Computed values

| Crystal | Space group | Case | Theory | Remark | Electron affinity χ [eV] |
|---|---|---|---|---|---|
| NdZnAsO (101) | P4/nmm | thickness t = 3.6 Å | HSE06 | doubtful: this k-mesh is coarse for a metal | 1.99 |
| ZnV2O6 | Amm2 | (110) surface, 5.6 Å film | HISS | - | 5.17 |
| Mg2AgInSe4 | Cm | (010) surface, 10.6 Å film | HISS | - | 4.04 |
| ordered Hf0.5Zr0.5SnS4 | - | (100)-oriented slab, roughly 12 angstroms thick | r²SCAN | - | 5.49 |
| Ca2AlGeAs | P21/m | (010) surface, 4.2 Å film | HSE06 | - | 2.84 |
| ordered Cd0.8Zn0.2S0.8Se0.2 (11-20) | R3m | thickness t = 4.1 Å | r²SCAN+D4 | - | 3.66 |
| ordered In0.25Ga0.75Te0.25Se0.75 | Cm | 2D form, 2-layer slab | r²SCAN+D3(BJ) | doubtful | 4.20 |
| CsGaH4 (100) | Pnma | thickness t = 9.9 Å | HSE06 | - | 1.05 |